Computed values

- Co3Cu4 [R3m, No. 160]: PBEsol+DMFT largest persistent d-electron local moment in the paramagnet 0.850 μ_B, max. instantaneous d moment 1.619 μ_B
- RhPt2ZnO6 [Cmmm]: PBEsol+DMFT largest persistent d-electron local moment in the paramagnet 0.234 μ_B, max. instantaneous d moment 1.230 μ_B
- Fe3PtPdNi3 [P4mm, No. 99], neutral Pt_Pd, supercell of 32 atoms: PBEsol+DMFT largest persistent d-electron local moment in the paramagnet 2.626 μ_B, max. instantaneous d moment 2.824 μ_B
- YNiB4 [I4/mmm, No. 139], neutral V_Y (site 2 of 2), supercell of 24 atoms: PBEsol+DMFT largest persistent d-electron local moment in the paramagnet 0.053 μ_B, max. instantaneous d moment 1.061 μ_B
- V2W [C2/m, No. 12]: PBEsol+DMFT largest persistent d-electron local moment in the paramagnet 0.216 μ_B, max. instantaneous d moment 1.870 μ_B, quasiparticle mass enhancement factor m*/mb 1.233
- Ti3VMn4 [P4/mmm, No. 123], neutral v_Ti (site 1 of 2), supercell of 32 atoms: PBEsol+DMFT largest persistent d-electron local moment in the paramagnet 0.938 μ_B, max. instantaneous d moment 2.171 μ_B
- Ti2NbAl3 [Cmmm], In substituting for Al (next to 4 Al, 2 Nb and 6 Ti), 1 in 18: PBEsol+DMFT largest persistent d-electron local moment in the paramagnet 0.236 μ_B, max. instantaneous d moment 1.725 μ_B
- K2Na2CuPdS4 [Cm]: PBEsol+DMFT largest persistent d-electron local moment in the paramagnet 0.068 μ_B, max. instantaneous d moment 0.790 μ_B, quasiparticle mass enhancement factor m*/mb 1.042
- Ti3CrN4 [Pmmm, No. 47], Mn_Ti (site 2 of 2), 1 in every 12 substituted: PBEsol+DMFT largest persistent d-electron local moment in the paramagnet 4.322 μ_B, max. instantaneous d moment 4.410 μ_B
- C14 Laves phase NbCo2: PBEsol+DMFT largest persistent d-electron local moment in the paramagnet 0.399 μ_B, max. instantaneous d moment 1.766 μ_B
- B2 VRu [Pm-3m], Mn substituting for V, 6.25% Mn: PBEsol+DMFT largest persistent d-electron local moment in the paramagnet 3.629 μ_B, max. instantaneous d moment 3.783 μ_B
- (1 1 0)-oriented FePdAl2 surface [P4/mmm, No. 123], 6.2 Å thick: PBEsol+DMFT largest persistent d-electron local moment in the paramagnet 1.396 μ_B, max. instantaneous d moment 2.048 μ_B, quasiparticle mass enhancement factor m*/mb 2.612